First-principles data

Li<sub>2</sub>HgSiSe<sub>4</sub>(1 0 0) surface (I-42m, #121), 11.4 Å slab by HSE12 => ionization energy 5.85 eV
B<sub>2</sub>PSb(11-20) surface (R3m, #160), 8.6 Å slab by DFT-LDA => ionization energy 5.16 eV
ordered BiSbS<sub>0.5</sub>Te<sub>2.5</sub>, two-dimensional structure by r²SCAN+D3(BJ) => ionization energy 5.27 eV
Sr<sub>2</sub>MgBi<sub>2</sub>(1 1 0) surface (Cmc2<sub>1</sub>, #36), 4.7 Å slab by optPBE-vdW => ionization energy 3.91 eV